{"compound": "La3Si2O", "space_group": "C2/c", "system": "(111) surface", "method": "DFT-r2SCAN", "work function [eV]": 2.41}